{"formula": "BaPt4Sb6", "sg": "R-3", "xc": "r2SCAN+rVV10", "incompressibility [GPa]": 104}
{"formula": "tetragonal HgIn2SnS6", "sg": "I41/amd, tetragonal", "xc": "r2SCAN+rVV10", "incompressibility [GPa]": 58}
{"formula": "hexagonal BaAu2Sn", "sg": "P63/mmc, hexagonal", "xc": "DFT (r2SCAN)", "incompressibility [GPa]": 51}
{"formula": "orthorhombic Sr2BeO3", "sg": "Cmce, orthorhombic", "xc": "r2SCAN+rVV10", "incompressibility [GPa]": 111}
{"formula": "ThScBi", "sg": "I4/mmm", "xc": "r2SCAN+rVV10", "incompressibility [GPa]": 80}
{"formula": "monoclinic BeAl4B2O10", "sg": "Pc, monoclinic", "xc": "DFT (r2SCAN)", "incompressibility [GPa]": 194}
{"formula": "triclinic KMo6S12", "sg": "P-1, triclinic", "xc": "DFT (r2SCAN)", "incompressibility [GPa]": 29}
{"formula": "hexagonal ZrWGe4", "sg": "P6422, hexagonal", "xc": "DFT (r2SCAN)", "incompressibility [GPa]": 150}
{"formula": "monoclinic Ag2Au3Sc5O10", "sg": "C2/m, monoclinic", "xc": "DFT (r2SCAN)", "incompressibility [GPa]": 143}
{"formula": "tetragonal Sc4ZrN5", "sg": "I4/m, tetragonal", "xc": "DFT (r2SCAN)", "incompressibility [GPa]": 225}
{"formula": "tetragonal ordered Mg0.25Zn0.75Te", "sg": "I-42m, tetragonal", "xc": "r2SCAN+rVV10", "incompressibility [GPa]": 48}
{"formula": "neodymium orthoferrite (NdFeO3)", "xc": "r2SCAN+U", "incompressibility [GPa]": 184}
{"formula": "Ti4Ni2Pt3", "sg": "Cmmm", "xc": "DFT (r2SCAN)", "incompressibility [GPa]": 204}
{"formula": "tetragonal NaCaYMgCo3Si3", "sg": "P4/nmm, tetragonal", "xc": "r2SCAN+rVV10", "incompressibility [GPa]": 44}
{"formula": "rhombohedral SrCaBN2Cl", "sg": "R3m, rhombohedral", "xc": "DFT (r2SCAN)", "incompressibility [GPa]": 55}
{"formula": "K2AgP", "sg": "Cmcm", "xc": "r2SCAN+rVV10", "incompressibility [GPa]": 27}